First-principles data

crystal & symmetry & case & method & typical nearest-neighbor distance d(Nb–Nb) [angstrom] & typical distance d(Nb–Si) to the closest Si atom [angstrom] & typical nearest-neighbor distance d(Si–Si) [angstrom] \\
\hline
niobium silicide NbSi$_{2}$ & P6$_{2}$22 & random distribution of niobium vacancies, Nb-site fraction 37%, overall site fraction 12.2/100 & DFT (PBEsol) & 3.14 & 2.58 & 2.50 \\